| Compound | Symmetry | Functional | Result |
|---|---|---|---|
| orthorhombic ZnGa₄Al₅ | No. 47 | r²SCAN | lightness in the CIE L*a*b* color space 97; a* coordinate in CIELAB color space 0.00; b* value 0.00; C*ab 0.00 |
| tetragonal Ta₃Mn₄Ga | No. 123 | r²SCAN | intensity reflection coefficient at 450 nm 53 %; intensity reflection coefficient at 550 nm 56 %; intensity reflection coefficient at 633 nm 56 %; intensity reflection coefficient at 650 nm 57 % |